PBEsol gives Pb2ZrHfO6 (P4mm) a density of 9.114 g/cm³, an average nearest-neighbor distance of 2.130 Å, a unit-cell parameter a of 5.811 Å, a unit-cell parameter c of 4.210 Å and an average distance from the Hf site to its 5 nearest neighbors of 2.047 Å. PBE predicts that AuZr2 (I4/mmm) has a density of 9.860 g/cm³, an average nearest-neighbor distance of 2.997 Å, a unit-cell parameter a of 3.309 Å, a unit-cell parameter c of 11.67 Å and an average distance from the Au site to its 12 nearest neighbors of 3.101 Å. As measured, it has a = 3.28, c = 11.6 Å (C11b). PBE+D3(BJ) predicts that Sb2S3 (R-3m) has a density of 4.797 g/cm³, an average nearest-neighbor distance of 2.703 Å, a unit-cell parameter a of 3.877 Å, a unit-cell parameter c of 27.10 Å and a S-site bond distance averaged over the first neighbor shell of 2.765 Å. As measured, Sb2S3 (stibnite, Pnma) has a density of 4.6276 g/cm³ (X-ray). PBEsol gives Ge3C (P-4m2) a density of 5.654 g/cm³, an average nearest-neighbor distance of 2.191 Å, a unit-cell parameter a of 3.622 Å, a unit-cell parameter c of 10.29 Å and an average distance from the C site to its 4 nearest neighbors of 2.090 Å.